Computed values

When B$_5$N$_2$P$_2$As in R3m, no. 160 is calculated with optB88-vdW (remark: doubtful: it includes the strain energy of another functional's geometry), the formation energy is -0.21 eV per atom.